Simulation summary

| crystal | symmetry | method | remark | highest optical phonon frequency at Γ [cm^-1] |
|---|---|---|---|---|
| Ga2RuNiZr8 | P422 | MACE-MPA-0 (machine-learned potential) | without LO-TO splitting | 183 |
| ordered Mg0.2Zn0.8S0.6Se0.4 | Imm2 | PET-OMat-S (machine-learned potential) | without LO-TO splitting | 366 |
| InNi6Sb | P4/mmm | PET-OMat-S (machine-learned potential) | without LO-TO splitting | 250 |
| Cs6H4ClF | C2/m | r2SCAN+D3(BJ) | without LO-TO splitting | 710 |
| CdCu7 | Fm-3m | PET-OMAD-S (machine-learned potential) | without LO-TO splitting | 262 |
| Mg3Pd2Y | P6/mmm | DFT-PBEsol | without LO-TO splitting | 433 |
| MgPbSe2 | Pmmn | r2SCAN+rVV10 | without LO-TO splitting | 337 |
| Sn3S5Te | P31m | PET-MAD-S 1.6+D3(BJ) (machine-learned potential) | without LO-TO splitting | 332 |
| ZnCuCoTi | F-43m | HSEsol | without LO-TO splitting | 286 |
| SmNi3B2 | P6/mmm | MACE-MPA-0 (machine-learned potential) | doubtful: it relaxed to a cell whose proportions differ from the given one's by over 8%; without LO-TO splitting | 525 |
| ordered In0.875Ga0.125Se0.5S0.5 | P3m1 | PET-MAD-S 1.6+D3(BJ) (machine-learned potential) | without LO-TO splitting | 296 |
| Co3AgRu3 | R3m | PET-OMat-S (machine-learned potential) | without LO-TO splitting | 257 |
| Al3AgAs2Se2 | P-4m2 | PET-OMat-S (machine-learned potential) | without LO-TO splitting | 384 |
| Pd2CuSn | P4/mmm | SevenNet-l3i5 (machine-learned potential) | without LO-TO splitting | 179 |
| ordered GaP0.2As0.4Sb0.4 | I-4m2 | PET-OMAD-S+D3(BJ) (machine-learned potential) | without LO-TO splitting | 338 |
| PtBa4 | Pm-3m | DFT-HSE06 | without LO-TO splitting | 87 |
| InNi6 | R-3 | DFT-PBEsol | without LO-TO splitting | 277 |
| Cu6CaSi2 | P4/mmm | DFT-HSE06 | without LO-TO splitting | 390 |
| Li5PTe | P4/mmm | MACE-MPA-0 (machine-learned potential) | without LO-TO splitting | 438 |
| NiTa2Si2 | P4/mbm | PET-OMat-S (machine-learned potential) | without LO-TO splitting | 514 |
| CoNiMo2 | P4/mmm | MACE-MPA-0 (machine-learned potential) | without LO-TO splitting | 225 |
| Ni5Pt4Co2Fe2 | Cm | PET-OMat-S (machine-learned potential) | without LO-TO splitting | 267 |
| Al3Fe5 | Cmmm | DFT (LDA) | without LO-TO splitting | 429 |
| SnZn6SiNF | F-43m | PET-MAD-S 1.6 (machine-learned potential) | without LO-TO splitting | 349 |